According to r²SCAN on r²SCAN+rVV10 geometries, intact adsorbed MeSH on dehydrated amorphous SiO₂ surface exposing strained silicon atoms and bearing 1.4 free OH groups per square nanometer (areal coverage of 0.69 per square nanometer) (remark: one small patch, and a learned potential made the glass; the surface is metastable, as it has a lower form) has a change in vacuum level on adsorption (after minus before) of -0.91 eV.